Al3O3(PO4) (space group R3m)
functional: HSE06
κ_lat (a axis, 300 K, HSE06 BTE): 14.08 W/mK
HSE06 phonon thermal conductivity in the b direction at 300 K from Boltzmann transport theory: 14.08 W/mK
κ_L,c (300 K, BTE, HSE06): 13.96 W/mK
MFP below which phonons contribute 50% of κ_lat at 300 K (HSE06, BTE): 50.3 nm
κ_L,avg (300 K, isotopically pure, BTE, HSE06): 14.05 W/mK
HSE06-BTE ratio of four-phonon to total scattering for heat-conducting modes at T = 300 K: 13.4 %

monoclinic AuAsO4 (space group C2/c)
functional: HSE06
theoretical energy band gap: 3.72 eV

stoiberite (Cu5V2O10)
functional: r2SCAN+U
modulus of rigidity: 38 GPa
tensile modulus: 91 GPa

tetragonal Ti2NbPd (space group P4/mmm)
functional: r²SCAN
density ρ: 7.47 g/cm^3
decomposition energy ΔE_d (compound minus competing phases): 16 meV atom⁻¹
E_coh per atom: 5.30 eV atom⁻¹
N(E_F): 0.78 per eV per atom

tetragonal Ag2BeSiS4 (space group I-4)
functional: HSE06
smallest vertical energy difference, up to 5 eV, between the electron band and the next band near the conduction band edge in HSE06: 0.12 eV

tetragonal ZnIn2SnP4 (space group I-4)
functional: DD-RSH-CAM with spin-orbit coupling
theoretical energy band gap: 1.48 eV

tetragonal CoGa4Al (space group I4/mcm)
functional: r²SCAN
atomic volume: 15.3 Å3/atom

pyrite-type platinum dibismuthide(210) surface (space group Pa-3)
functional: r²SCAN
surface energy σ: 0.69 J/m²

tetragonal Sr4Cd2N (space group I41/amd)
functional: r²SCAN
magnetic moment per atom: 0.00 μ_B/atom

Ca2Pd3Ge (space group R-3m)
functional: r²SCAN
modulus of rigidity: 36 GPa
tensile modulus: 97 GPa

tetragonal NdCo2Ge2 (space group I4/mmm)
functional: PBEsol
formation enthalpy: -0.65 eV atom⁻¹

Tl2O3 (space group R-3c)
functional: Boltzmann equation in r2SCAN
remark: without scattering by electrons
ratio of maximum to minimum directional lattice thermal conductivity at 300 K from the Boltzmann transport equation with the r2SCAN functional: 1.15
minimum over directions of the lattice thermal conductivity κ_l at 300 K from r2SCAN Boltzmann transport: 6.07 W/mK
direction-averaged lattice contribution to the thermal conductivity at 300 K from Boltzmann transport theory at the r2SCAN level: 6.70 W/mK

orthorhombic Li2TiTeO6 (space group Pnn2)
functional: r2SCAN+rVV10
bulk modulus B: 115 GPa

hexagonal Sr2Sn3O8 (space group P63mc)
functional: r²SCAN
Sn s-orbital character of the CBM: 24.5 %

rhombohedral zinc indium sulfide(0001) surface (space group R3m)
functional: r2SCAN+rVV10
remark: may be polar
surface energy σ: 0.34 J/m²

rhombohedral Gd3Ir7B2 (space group R-3m)
functional: r²SCAN
modulus of rigidity: 84 GPa
tensile modulus: 224 GPa